DFT results

Compound, Symmetry, Theory, Result
monoclinic ordered NiGe0.375Si0.625, Pm, r²SCAN, theoretical band-gap energy 0.00 eV
PbHgSeTe, Pmm2, revTPSS, mean atomic volume 38.0 Å3/atom